DFT results

compound; system; method; remark; mean ICOHP of the intact back bonds to N before the modification (surface Ga bonded to 1 F of the added atoms) [eV]; mean ICOHP of the intact back bonds to N after the modification (surface Ga bonded to 1 F of the added atoms) [eV]
GaN(10-10) with OH singly capping each uppermost Ga and H singly capping each uppermost N, 1.0 OH per nm² of which are substituted by F; 0.99 nm² surface cell; r²SCAN+rVV10; from a provisional projection; -5.52; -5.68